formula, space group, system, theory, result
Ga2Co5Sm2, R-3m, (11-29)-oriented surface, r2SCAN, E_surf 1.53 J m-2
Mn2VB4, Immm, -, r2SCAN, modulus of elasticity in shear 221 GPa; Young modulus 516 GPa
NbHf2C3, P-3m1, -, r2SCAN+rVV10, bulk elastic modulus 273 GPa
Ni2Ba2Si, R-3m, (0001)-oriented surface, r2SCAN, adsorption energy E_ads of H at the r2SCAN level -0.74 eV; E_ads of CH3 (r2SCAN) -0.06 eV; r²SCAN adsorption energy difference ΔE_H − ΔE_CH3 -0.68 eV
AlSiCN, Pmc2_1, -, HSE06, calculated lowest direct bandgap 4.26 eV
RhCaTeO6, P312, -, r2SCAN+rVV10, average volume per atom 12.8 Å^3/atom
NbFeTe3, P2_1/m, -, r2SCAN+rVV10, interlayer sliding barrier 4.49 meV Å⁻²
CoSc3C4, Immm, face: (1 1 2), r2SCAN, (112) surface energy (lowest-energy termination) 1.67 J m-2; work function of the most stable (112) termination 3.28 eV